Computed values

Ga₂In₃B₂As₇ (R3m, rhombohedral); PET-OMAD-S (machine-learned potential); K0 66 GPa
KSbS (P21/m); MACE-MPA-0 (machine-learned potential); K0 15 GPa